Simulation summary

[r2SCAN with spin–orbit coupling] Hf₂VAl (space group P4/mmm): Hf orbital magnetic moment (spin quantization axis along c) = -0.034 μ_B, V orbital magnetic moment (spin quantization axis along c) = -0.140 μ_B, Al orbital magnetic moment (spin quantization axis along c) = 0.000 μ_B, orbital magnetic moment of aluminum with spins along the a axis = 0.003 μ_B
[r2SCAN with spin–orbit coupling] Hf₂FeAl (space group P4/mmm): Hf orbital magnetic moment (spin quantization axis along c) = -0.024 μ_B, orbital magnetic moment of hafnium with spins along the a axis = -0.030 μ_B
[r2SCAN with spin–orbit coupling] Co₄Ni₄Ir (space group C2/m): orbital magnetic moment of iridium with spins along the b axis = 0.120 μ_B, orbital moment μL of Ir for spins parallel to [0.10 0 1] = 0.126 μ_B
[r2SCAN with spin–orbit coupling] NiRhIr₆ (space group P4/mmm): Ni orbital magnetic moment (spin quantization axis along c) = 0.017 μ_B, orbital magnetic moment of nickel with spins along the a axis = 0.006 μ_B
[r2SCAN with spin–orbit coupling] LaCo₃B₂ (space group P6/mmm): Co orbital magnetic moment (spin quantization axis along c) = 0.024 μ_B
[r2SCAN with spin–orbit coupling] Li₂CrV(PO₄)₂(OH)₂ (space group P1̄): orbital moment μL of Cr for spins parallel to [−0.92 0.11 1] = -0.026 μ_B, orbital moment μL of V for spins parallel to [−0.92 0.11 1] = -0.032 μ_B, orbital moment μL of Cr for spins parallel to [−0.98 1 −0.50] = -0.024 μ_B, orbital moment μL of V for spins parallel to [−0.98 1 −0.50] = -0.035 μ_B
[r2SCAN with spin–orbit coupling] Rb₂Mo(IO₃)₆ (space group R3̄): Mo orbital magnetic moment (spin quantization axis along c) = -0.066 μ_B, orbital magnetic moment of molybdenum with spins along the a axis = -0.110 μ_B
[r2SCAN with spin–orbit coupling] Mn2Ga2Ge (space group C2/m): orbital moment μL of Mn for spins parallel to [0.02 0 1] = 0.019 μ_B, orbital magnetic moment of manganese with spins along the b axis = 0.013 μ_B
[r2SCAN with spin–orbit coupling] Ba₂MgIrO₆ (space group Fm3̄m): Ir orbital magnetic moment (spin quantization axis along c) = -0.025 μ_B, O orbital magnetic moment (spin quantization axis along c) = 0.011 μ_B, orbital magnetic moment of iridium with spins along the a axis = -0.021 μ_B, orbital magnetic moment of oxygen with spins along the a axis = 0.011 μ_B
[r2SCAN with spin–orbit coupling] SrCrF₄ (space group C2/c): orbital magnetic moment of chromium with spins along the b axis = -0.010 μ_B
[r2SCAN with spin–orbit coupling] CoNiRhPt (space group I4̄m2): orbital magnetic moment of rhodium with spins along the a axis = 0.062 μ_B, orbital magnetic moment of platinum with spins along the a axis = 0.133 μ_B
[r2SCAN with spin–orbit coupling] Ni2Pd5Cu (space group I4/mmm): Ni orbital magnetic moment (spin quantization axis along c) = 0.080 μ_B, Ni orbital moment for magnetization along [1 1̄ 0] = 0.081 μ_B
[r2SCAN with spin–orbit coupling] MoPd6Ga (space group P4/mmm): Mo orbital magnetic moment (spin quantization axis along c) = -0.012 μ_B, orbital magnetic moment of molybdenum with spins along the a axis = -0.020 μ_B
[r2SCAN with spin–orbit coupling] Fe₂CoAlC (space group P4/mmm): orbital moment μL of Fe for spins parallel to [1 1 −0.35] = 0.050 μ_B, orbital moment μL of Co for spins parallel to [1 1 −0.35] = 0.057 μ_B, orbital moment μL of Fe for spins parallel to [0.17 0.17 1] = 0.033 μ_B, orbital moment μL of Co for spins parallel to [0.17 0.17 1] = 0.067 μ_B
[r2SCAN with spin–orbit coupling] VWFe (space group P4/nmm): W orbital magnetic moment (spin quantization axis along c) = 0.005 μ_B, Fe orbital magnetic moment (spin quantization axis along c) = 0.056 μ_B, orbital magnetic moment of tungsten with spins along the a axis = -0.010 μ_B, orbital magnetic moment of iron with spins along the a axis = 0.069 μ_B
[r2SCAN with spin–orbit coupling] Mn2SnS6 (space group C2/m): orbital magnetic moment of manganese with spins along the b axis = 0.003 μ_B, orbital moment μL of Mn for spins parallel to [1 0 0.78] = 0.003 μ_B